[r2SCAN] SnPbGe6S3Se5, 2D sheet (remark: doubtful: it relaxed to a cell whose proportions differ from the given one's by over 8%): electron affinity = 3.57 eV
[rSCAN] hcp Cu (space group P63/mmc), neutral H interstitial, 36-atom cell, from the pure elements (remark: doubtful: it includes the strain energy of another functional's geometry): formation energy = 0.33 eV
[LDA] Ni2AlAs (100) (space group Pmn21), 10.6 Å thin film: surface energy = 1.89 J/m2
[r2SCAN] ZrPtSi2 (010) (space group Pmc21), 13.9 Å thin film: density of states within about 0.2 eV of the Fermi level = 0.604 states/eV per atom